| formula | symmetry | theory | result |
|---|---|---|---|
| CaAl<sub>2</sub>P<sub>2</sub> | P6<sub>3</sub>/mmc | r2SCAN meta-GGA | 11 component of the elastic stiffness tensor in Voigt notation 151 GPa; 12 component of the elastic stiffness tensor in Voigt notation 37.5 GPa; 13 component of the elastic stiffness tensor in Voigt notation 35.0 GPa; 33 component of the elastic stiffness tensor in Voigt notation 142 GPa; 44 component of the elastic stiffness tensor in Voigt notation 46.3 GPa |
| Ba<sub>2</sub>Pd<sub>3</sub>Au | R-3m | r2SCAN meta-GGA | 11 component of the elastic stiffness tensor in Voigt notation 114 GPa; 12 component of the elastic stiffness tensor in Voigt notation 56.7 GPa; 13 component of the elastic stiffness tensor in Voigt notation 59.3 GPa; 33 component of the elastic stiffness tensor in Voigt notation 128 GPa; 44 component of the elastic stiffness tensor in Voigt notation 21.4 GPa; 14 component of the elastic stiffness tensor in Voigt notation 6.6 GPa |